DFT results

low-density a-InGaZnO$_{4}$ model with ρ = 5.24 g·cm⁻³, Zn atom (bonded to 4 O; 3.89 Å from the defect) at an O vacancy holding one H (charge +1; as H on metal; the missing O was bonded to 1 In, 1 Ga and 1 Zn; nearest metals Ga at 1.5 Å, Zn at 2.4 Å, In at 3.3 Å, Zn at 3.4 Å and Zn at 3.4 Å)
functional: LAK on r²SCAN geometries
remark: such values missed their lab check; a learned potential made the glass
nuclear quadrupole coupling constant C_Q of ⁶⁷Zn: -22.4 MHz